Computed values

- tetragonal Al$_2$TeSe$_4$ in #87, uniaxial strain ε = -1% along [110]: PET-OMAD-S (machine-learned potential) volume 24.8 Å³ per atom
- rhombohedral Mo$_4$Sn$_3$PbO$_{16}$ in #146: GGA-PBEsol volume 16.2 Å³ per atom
- CoAl2 in Fm-3m: GGA-PBEsol volume 14.7 Å³ per atom
- rhombohedral ordered Cd$_{0.75}$Zn$_{0.25}$Se$_{0.25}$Te$_{0.75}$ in #160: Stillinger-Weber (force field) volume 30.9 Å³ per atom
- rhombohedral ordered ZrS$_{1.75}$Te$_{0.25}$ in #160: vdW-DF3-opt1 volume 23.7 Å³ per atom
- monoclinic Mg$_2$BeS$_3$ in #9: r²SCAN volume 19.6 Å³ per atom
- CdSnGePAs in P1: DFT-LDA volume 22.9 Å³ per atom
- rhombohedral ordered In$_{0.5}$Ga$_{0.5}$YN$_2$ in #160: PET-OMAD-S+D3(BJ) (machine-learned potential) volume 15.3 Å³ per atom
- tetragonal Zr$_6$Ti$_4$CuAg in #139: r²SCAN volume 19.8 Å³ per atom
- cubic ordered Hf$_{0.5}$Zr$_{0.5}$Mn$_2$ in #216: GGA-PBEsol volume 13.7 Å³ per atom
- tetragonal NbAu$_4$ in #87, uniaxial strain ε = -0.8% along [001]: r²SCAN volume 17.4 Å³ per atom
- monoclinic CaBiAlO$_4$ in #12: r²SCAN volume 16.1 Å³ per atom
- Mn2OSe in I-42d: TPSSh (remark: not the ground state) volume 18.7 Å³ per atom
- Zr3Ga in Pm-3m: PBEsol+SOC volume 19.8 Å³ per atom
- orthorhombic Ba$_2$SiS$_4$ in #40: r2SCAN-L volume 28.2 Å³ per atom
- cubic MnIrCoGe in #216, at 12 gigapascals: SevenNet-0 (machine-learned potential) volume 12.5 Å³ per atom